Simulation summary

crystal & system & method & remark & result \\
\hline
amorphous ternary oxide containing indium and zinc in a mole ratio of 1 to 1 & Zn atom (bonded to 4 O at 1.90 to 2.06 Å) (the 3rd highest in coupling of 3 such), pristine, quenched model 6 & LAK on r2SCAN geometries & such values missed their lab check; a learned potential made the glass & quadrupole coupling C_Q of ⁶⁷Zn 24.2 MHz \\
amorphous In-Ga-Zn oxide (In:Ga:Zn = 3:1:1) & Zn atom (neighbours O at 1.85, 1.86, 2.06 and 2.41 Å; nearest metal In at 2.87 Å; 2.63 Å from the defect) at an O vacancy (charge +2; the missing O was bonded to 2 In and 2 Zn; nearest metals Zn at 2.2 Å, In at 2.5 Å, Zn at 2.6 Å, In at 2.7 Å and Zn at 3.6 Å) & HSE06 on r2SCAN geometries & such values missed their lab check; a learned potential made the glass; the sign means little, as η is near 1 & quadrupole coupling C_Q of ⁶⁷Zn -47.5 MHz; field-gradient asymmetry η 0.91 \\
amorphous ternary oxide containing gallium and zinc in a mole ratio of 1 to 5 & Zn atom (bonded to 3 O; to 5 O without the defect; 3.60 Å from the defect) at an O vacancy holding one H (charge +1; as H on metal; the missing O was bonded to 2 Ga and 1 Zn; nearest metals Ga at 1.7 Å, Zn at 2.0 Å, Ga at 2.9 Å, Zn at 3.1 Å and Ga at 3.4 Å) & r2SCAN & such values missed their lab check; a learned potential made the glass; the sign means little, as η is near 1 & quadrupole coupling C_Q of ⁶⁷Zn -46.2 MHz; field-gradient asymmetry η 0.95 \\
amorphous Ga-Zn oxide (Ga:Zn = 2:1) & Zn atom (bonded to 4 O; 3.94 Å from the defect) at an O vacancy (charge 0; the missing O was bonded to 2 Ga and 1 Zn; nearest metals Ga at 1.4 Å, Zn at 1.7 Å, Ga at 1.8 Å, Zn at 3.3 Å and Ga at 3.5 Å) & LAK on r2SCAN geometries & such values missed their lab check; a learned potential made the glass & quadrupole coupling C_Q of ⁶⁷Zn 19.9 MHz \\
amorphous ternary oxide containing indium and zinc in a mole ratio of 2 to 1 & Zn atom (bonded to 5 O; to 4 O without the defect; 2.52 Å from the defect) at interstitial H (charge +1; as a hydroxyl; nearest metals Zn at 2.4 Å, In at 2.5 Å, Zn at 2.5 Å, In at 2.9 Å and Zn at 3.1 Å) & r2SCAN & such values missed their lab check; a learned potential made the glass & quadrupole coupling C_Q of ⁶⁷Zn -26.1 MHz; field-gradient asymmetry η 0.76 \\
amorphous ternary oxide containing gallium and zinc in a mole ratio of 1 to 2 & Zn atom (bonded to 3 O and 1 H; to 4 O without the defect; 1.76 Å from the defect) at an O vacancy holding one H (charge +1; as H on metal; the missing O was bonded to 1 Ga and 2 Zn; nearest metals Ga at 1.7 Å, Zn at 1.9 Å, Zn at 3.3 Å, Zn at 3.3 Å and Ga at 3.3 Å) & LAK on r2SCAN geometries & such values missed their lab check; a learned potential made the glass & quadrupole coupling C_Q of ⁶⁷Zn 16.1 MHz \\
a-InGaZnO (In:Ga:Zn = 5:1:6) & Zn atom (bonded to 3 O; to 4 O without the defect; 3.95 Å from the defect) at interstitial H (charge -1; as a hydroxyl; nearest metals Zn at 2.6 Å, In at 2.7 Å, Ga at 2.8 Å, In at 2.9 Å and In at 2.9 Å) & LAK on r2SCAN geometries & such values missed their lab check; a learned potential made the glass; it may ionize in a larger cell; metals trap two of the electrons, and in HSE06 such forms are almost never as stable as charge +1 & quadrupole coupling C_Q of ⁶⁷Zn 18.4 MHz \\
amorphous ternary oxide containing indium and zinc in a mole ratio of 1 to 5 & Zn atom (bonded to 4 O; 3.70 Å from the defect) at an O vacancy (charge +2; the missing O was bonded to 2 In and 2 Zn; nearest metals Zn at 2.0 Å, In at 2.4 Å, Zn at 2.6 Å, In at 2.9 Å and Zn at 3.3 Å) & LAK on r2SCAN geometries & such values missed their lab check; a learned potential made the glass & quadrupole coupling C_Q of ⁶⁷Zn -12.4 MHz \\
amorphous ternary oxide containing indium and zinc in a mole ratio of 1 to 3 & Zn atom (bonded to 4 O; 3.68 Å from the defect) at an O vacancy (charge +2; the missing O was bonded to 2 In and 2 Zn; nearest metals In at 2.4 Å, In at 2.5 Å, Zn at 2.5 Å, Zn at 2.9 Å and Zn at 2.9 Å) & r2SCAN & such values missed their lab check; a learned potential made the glass; the sign means little, as η is near 1 & quadrupole coupling C_Q of ⁶⁷Zn 10.6 MHz; field-gradient asymmetry η 0.97 \\
amorphous ternary oxide containing gallium and zinc in a mole ratio of 1 to 1 & Zn atom (bonded to 4 O; 3.98 Å from the defect) at interstitial H (charge -1; as H on metal; nearest metals Zn at 1.7 Å, Zn at 1.7 Å, Zn at 2.8 Å, Zn at 3.1 Å and Ga at 3.2 Å) & LAK on r2SCAN geometries & such values missed their lab check; a learned potential made the glass; usually not the lowest form at this charge; the sign means little, as η is near 1 & quadrupole coupling C_Q of ⁶⁷Zn 18.2 MHz \\
a-InGaZnO (In:Ga:Zn = 5:1:3) & Zn atom (bonded to 5 O at 1.97 to 2.27 Å), pristine, quenched model 6 & LAK on r2SCAN geometries & such values missed their lab check; a learned potential made the glass; the sign means little, as η is near 1 & quadrupole coupling C_Q of ⁶⁷Zn 18.8 MHz \\
a-InGaZnO (In:Ga:Zn = 1:1:2) & Zn atom (bonded to 4 O; 2.99 Å from the defect) at interstitial H (charge -1; as a hydroxyl; nearest metals Zn at 2.2 Å, In at 2.4 Å, Zn at 2.4 Å, Zn at 2.7 Å and Zn at 3.0 Å) & r2SCAN & such values missed their lab check; a learned potential made the glass; it may ionize in a larger cell; metals trap two of the electrons, and in HSE06 such forms are almost never as stable as charge +1; the sign means little, as η is near 1 & quadrupole coupling C_Q of ⁶⁷Zn 20.6 MHz; field-gradient asymmetry η 0.91 \\
a-InGaZnO (In:Ga:Zn = 1:1:4) & Zn atom (bonded to 4 O at 1.88 to 2.00 Å), pristine, quenched model 6 & r2SCAN with semicore states & such values missed their lab check; a learned potential made the glass & quadrupole coupling C_Q of ⁶⁷Zn -18.2 MHz \\
a-InGaZnO (In:Ga:Zn = 1:3:6) & Zn atom (bonded to 4 O; to 5 O without the defect; 2.63 Å from the defect) at interstitial H (charge -1; as a hydroxyl; nearest metals Zn at 2.3 Å, Zn at 2.3 Å, Zn at 2.6 Å, Zn at 2.7 Å and In at 2.8 Å) & HSE06 on r2SCAN geometries & such values missed their lab check; a learned potential made the glass; metals trap two of the electrons, and in HSE06 such forms are almost never as stable as charge +1 & quadrupole coupling C_Q of ⁶⁷Zn 20.6 MHz \\
a-InGaZnO (In:Ga:Zn = 1:3:2) & Zn atom (bonded to 4 O; 2.91 Å from the defect) at an O vacancy with one H 3.6 Å away (charge -1; as H on metal; the missing O was bonded to 1 Ga and 3 Zn; the metals nearest to the vacant site are Zn at 1.2 Å, Ga at 1.6 Å, Zn at 2.4 Å, Ga at 3.0 Å and Ga at 3.5 Å) & r2SCAN & such values missed their lab check; a learned potential made the glass; metals trap two of the electrons, and in HSE06 such forms are almost never as stable as charge +1 & quadrupole coupling C_Q of ⁶⁷Zn 48.2 MHz; field-gradient asymmetry η 0.67 \\
a-InGaZnO (In:Ga:Zn = 2:3:1) & Zn atom (bonded to 4 O; 2.77 Å from the defect) at interstitial H (charge -1; as a hydroxyl; nearest metals Ga at 2.3 Å, Zn at 2.5 Å, Zn at 2.8 Å, Ga at 2.9 Å and In at 2.9 Å) & r2SCAN & such values missed their lab check; a learned potential made the glass; it may ionize in a larger cell; metals trap two of the electrons, and in HSE06 such forms are almost never as stable as charge +1 & quadrupole coupling C_Q of ⁶⁷Zn -16.7 MHz; field-gradient asymmetry η 0.51 \\